With PET-MAD-S 1.6 (machine-learned potential), we obtain for Mo2As3P [Cm] a ΔH_mix relative to MoP2 (C2/m) and MoAs2 (C2/m) of 3.730 meV per atom.
Calculations on MoAsP [Cm] with optB88-vdW (remark: doubtful: it includes the strain energy of another functional's geometry) yield a ΔH_mix relative to MoP2 (C2/m) and MoAs2 (C2/m) of 24.69 meV per atom.